Calculated properties

crystal; space group; system; functional; remark; result; measured
tetragonal CdS; P4_2/mnm, #136; -; DFT-r2SCAN; -; theoretical band gap 1.72 eV; CdS (P63mc): band gap 2.4 eV (295 K)
rhombohedral In3Al2P3As2; R3m, #160; -; DFT-r2SCAN; -; electron effective mass 0.10 electron masses; -
rhombohedral In7P5Sb2; R3m, #160; -; DFT-PBEsol; -; lowest optical phonon at the zone centre (negative if imaginary) 22.28 cm⁻¹; -
tetragonal CuBiIn4; P4/mmm, #123; -; WC; -; volume 26.1 Å³ per atom; -
orthorhombic BaCu2HfS4; I222, #23; -; PET-OMAD-S (machine-learned potential); -; formation energy -1.15 eV per atom; -
ScMnNiPt; F-43m; -; WC; -; magnetic moment 1.12 μB per atom; -
hexagonal NaO; P-6m2, #187; -; DD-r²SCANH; -; theoretical band gap 6.25 eV; -
tetragonal Cd2Zn3S4Se; I-4m2, #119; -; DFT-HSE06; -; electron effective mass 0.17 electron masses; -
rock-salt MgO; -; -1% uniaxial strain parallel to [001]; G0W0+BSE; -; refractive index at 589 nm with excitons 1.748; unstrained MgO (Fm-3m): refractive index 1.74 (mean index)
monoclinic K5AuI2Br2; Cm, #8; -; PET-OMAD-S (machine-learned potential); -; formation energy -1.37 eV per atom; -
orthorhombic Mg2BeSTe2; Imm2, #44; -; DFT-PBEsol; -; volume 25.7 Å³ per atom; -
orthorhombic CsLi2Sb; Pmmn, #59; -; rMS-RPBEl; doubtful: the cell isn't fully relaxed; electron effective mass 0.27 electron masses; -